Simulation summary

| formula | symmetry | system | functional | remark | result |
|---|---|---|---|---|---|
| PbSiO4 | P2/c | - | GGA-PBEsol | - | formation energy per atom -1.77 eV per atom |
| wurtzite BAs | P6$_3$mc | (10$\bar{1}$0) biaxial strain, ε$_∥$ = +1%, ε$_⊥$ = 0 | r2SCAN meta-GGA | - | strain energy per atom 3.164 meV per atom; average in-plane stress (σ$_{xx}$ + σ$_{yy}$)/2 (tensile > 0) 3.714 GPa |
| MgZr$_3$Ti$_2$ | P4/mmm | - | r²SCAN-L | - | formation energy per atom 0.03 eV per atom |
| Rb$_2$PoCl$_6$ | I4/m | - | DFT-LDA | - | electron effective mass m* 0.57 m₀ |
| MgSnBr$_6$ | R$\bar{3}$ | (0001) in-plane biaxial strain of +1.5% | SevenNet-0 (machine-learned potential) | - | average volume per atom 31.5 Å^3/atom |
| CuSbSn | F$\bar{4}$3m | - | DFT-LDA | - | incompressibility 82 GPa |
| MgIn$_3$ | I4/mmm | at the lattice parameters of TiIn$_3$ | AM05 | - | calculated energy band gap 0.00 eV |
| Zr$_2$As | I4/mmm | - | mTASK | - | density of states within about 0.2 eV of the Fermi energy 0.511 states/eV per atom |
| Ag2AlSn | P4/mmm | - | r²SCAN+SOC | - | formation energy per atom 0.14 eV per atom |
| Ti$_2$WB$_6$ | R$\bar{3}$m | - | r2SCAN meta-GGA | without LO-TO splitting | maximum zone-center phonon frequency (no LO-TO splitting) 877 cm⁻¹ |
| ZnMoN$_2$ | P6$_3$/mmc | (10$\bar{1}$0) in-plane biaxial strain of -0.75% | PET-MAD-S 1.6+D3(BJ) (machine-learned potential) | - | min. optical phonon freq. at Γ (imag. as negative) 81.27 cm⁻¹ |
| CsRbCdSnCl$_6$ | R3 | - | DD-r²SCANH | - | calculated lowest direct bandgap 4.668 eV |
| InGa$_2$As$_2$Sb | Cm | - | HSE06 hybrid DFT | - | formation energy per atom -0.30 eV per atom |
| SnBiTe3 | R-3 | - | DFT-LDA | - | c$_{44}$ 15.07 GPa; Poisson's ratio (Voigt–Reuss–Hill average) 0.279 |
| LaTaNbIr$_2$ | F222 | - | OFR2 | - | average volume per atom 20.9 Å^3/atom |
| CaTlSbBr$_2$Cl$_4$ | C2 | +3% [001] uniaxial strain | GGA-PBEsol | - | calculated energy band gap 2.81 eV |
| SrAg$_2$Te$_2$ | P$\bar{3}$m1 | - | r2SCAN meta-GGA | - | formation energy per atom -0.87 eV per atom |
| LaIr2Al2 | I4/mmm | - | HSE06 hybrid DFT | doubtful: it includes the strain energy of another functional's geometry | formation energy per atom -0.98 eV per atom |
| rocksalt TaO | - | - | TPSS | - | density of states within about 0.4 eV of the Fermi energy 0.645 states/eV per atom |
| Ca$_5$MgS$_6$ | C2/m | - | GGA-PBEsol | - | formation energy per atom -2.08 eV per atom |
| Mg$_2$CdZnSe$_4$ | P$\bar{4}$m2 | - | HSE06 hybrid DFT | - | electron effective mass m* 0.17 m₀ |
| Y2SiSe | P4/mmm | - | DFT-LDA | - | min. optical phonon freq. at Γ (imag. as negative) 101.3 cm⁻¹ |
| Au$_2$In$_2$SeS$_3$ | Cm | - | SCAN | doubtful: it includes the strain energy of another functional's geometry | formation energy per atom -0.48 eV per atom |
| W$_2$TiMoSe$_8$ | Pmm2 | - | rVV10 | without LO-TO splitting | maximum zone-center phonon frequency (no LO-TO splitting) 309 cm⁻¹ |